Simulation summary

- SnB4O7 (Cc): DFT-r2SCAN bulk modulus B 31 GPa
- Sc5O2N3 (#12): DFT-r2SCAN shear modulus 154 GPa, Young's modulus 369 GPa
- Pb2WO5 (Cc): r²SCAN+rVV10 V/N 15 Å³ per atom
- Mg6B14O25(PO4)Cl (F23): DFT-r2SCAN ΔE_f -2.7 eV/atom